Computed values

HSE predicts that wurtzite AlN with Ca on 6.25% of the cation sites and compensating vacancies on 2.08% of the N sites (stress-free, one quasi-random Al45Ca3N47 cell, single domain) (remark: not checked against measurements) has an e33 of 2.25 C/m², an e31 of -0.30 C/m², an e15 of -0.33 C/m² and a piezoelectric stress constant e31,f of a clamped thin film of -1.00 C/m².
r²SCAN+rVV10 gives H2 on rutile-phase SnO2(110) bearing 4.7 singly coordinated OH and 4.7 bridging OH per nm² (coverage 0.78 per nm², intact) a Q_Bader(adsorbate), net of 0.00 e and a shift in the local vacuum level above the surface upon adsorption of 0.00 eV.
PBE0-D3(BJ)//ωB97X-D3(BJ) gives the gas-phase dissociative electron attachment e⁻ + ZnMe(nPr) → ZnMe⁻ + nPr (remark: not checked against measurements) a thermodynamic energy threshold E_thr at 0 K of 2.02 eV.
RPBE predicts that Pt_3 on TiN(111):NH, with NH in all sites of the next N layer (lowest form found, unreacted with the surface) (remark: the same calculation in r2SCAN+rVV10 missed its lab check; rests on an intact structure that is metastable against reacting with the surface; an idealized termination) has an Eb/n relative to isolated adatoms (positive = attractive) of 1.32 eV, an energy cost of splitting off one atom as an isolated adatom of 2.29 eV, a formation energy per atom with respect to bulk metal of 2.07 eV and a cluster binding energy per atom with respect to atoms in vacuum (> 0 if bound) of 2.76 eV.